Computed values

Q: What does ωB97X-D3(BJ) give for HfHCl3 + H2 → HfH2Cl2 + HCl (gas-phase protonolysis)?
A: The reaction entropy at 298 K and 1 bar is 29.0 J/(mol K) and the zero-point contribution to the reaction enthalpy is 3.6 kJ/mol.